Computed values

HoRh2Ge2 (No. 139); DFT-r2SCAN; DOS at EF 0.47 per eV per atom
Ra2VBr6 (No. 14); r2SCAN+U+rVV10; electron density-of-states effective mass 7.9 m0; 300 K effective density of conduction-band states NC 5.6e+20 cm⁻³; E(next same-spin CB) − E(lowest CB) 0.07 eV; effective mass of holes 39 m0; hole density-of-states effective mass 16 m0; effective DOS Nv (T = 300 K) 1.6e+21 cm⁻³
Ba2YInTe5 (No. 36); r2SCAN+rVV10; principal component of the electric field gradient at the yttrium site 1.32 ×10²¹ V/m²; ηQ(Y) 0.26; principal component of the electric field gradient at the indium site 8.17 ×10²¹ V/m²; ηQ(In) 0.93; magnitude of CQ(In) 153 MHz; highest nuclear quadrupole resonance frequency of indium 23.5 MHz
C7H6AgF3N2O2 (No. 2); r2SCAN+rVV10; nearest-neighbour bond length d(N–H) 1.02 angstrom; nearest-neighbour bond length d(C–H) 1.08 angstrom; nearest-neighbour bond length d(C–O) 1.24 angstrom; nearest-neighbour bond length d(C–F) 1.34 angstrom; nearest-neighbour bond length d(C–N) 1.34 angstrom; nearest-neighbour bond length d(Ag–N) 2.25 angstrom
Lu5Sn3O (P63/mcm); DFT-r2SCAN; absorption cross section per particle volume (C_abs/V) for a small sphere immersed in water, 400 to 700 nm 14 μm²/μm³; absorption cross section per particle volume (C_abs/V) for a small sphere immersed in water, 700 to 1350 nm 6.0 μm²/μm³
Fe2NbGa (No. 123); DFT-r2SCAN; formation energy from the elements -0.10 eV/atom
Y3In4 (No. 71); DFT-r2SCAN; atomic volume 26.5 Å3/atom
SrCu2O2 (No. 141); DFT-r2SCAN; electron density-of-states effective mass 0.45 m0; 300 K effective density of conduction-band states NC 7.6e+18 cm⁻³; energy difference between the first and second conduction bands 0.01 eV; effective mass of holes 1.8 m0; hole density-of-states effective mass 3.4 m0; effective DOS Nv (T = 300 K) 1.6e+20 cm⁻³
La6NiSb2 (No. 189); r2SCAN+rVV10; plasma frequency 1.66 eV; vF,rms 2.04 ×10⁵ m/s; ρλ 39.2 ×10⁻¹⁶ Ω m²; ħω_p,min 1.51 eV; maximum Drude plasma frequency 1.94 eV; product of bulk resistivity and mean free path (ρ0λ) along the optimal axis 30.5 ×10⁻¹⁶ Ω m²
Sr5Ga6 (No. 65); DFT-r2SCAN; Ga–Ga nearest-neighbor distance 2.50 angstrom; nearest-neighbour bond length d(Sr–Ga) 3.31 angstrom
TiNb3N4 (No. 221); DFT-r2SCAN; average QTAIM charge of Ti 1.73 e; average QTAIM charge of Nb 1.89 e; average QTAIM charge of N -1.85 e
Er2SiO5 (P21/c); r2SCAN shifted to the HSE06 gap (remark: 4f levels left out); photon energy at which the direct absorption coefficient reaches 1 μm⁻¹ 6.88 eV; computed E_onset − Eg 0.36 eV; photon energy at which the direct absorption coefficient reaches 10 μm⁻¹ 7.49 eV; direct-transition absorption coefficient α(589 nm) 0.00 per μm; maximum theoretical PV efficiency for a 0.5-micrometer-thick absorber (direct absorption only) 0.0 %